First-principles data

With RPBE//r²SCAN+rVV10, we obtain for the reaction O-As(NMe2)2* + H2O → O-As(NMe2)(OH)* + HNMe2 (co-reactant's ligand exchange; following O-H* + As(NMe2)3 → O-As(NMe2)2* + HNMe2; the grafted As is bonded to one O of the surface) on α-cristobalite SiO2(101) with 4.9 single silanols per nm² (1.63 nm² cell) (remark: r2SCAN+rVV10 missed its lab check on barriers) a forward barrier from the adsorbed state of 1.30 eV, a relative energy of the TS (separated reactants = 0) of 0.95 eV and a ΔE‡_rev (adsorbed products → TS) of 0.01 eV.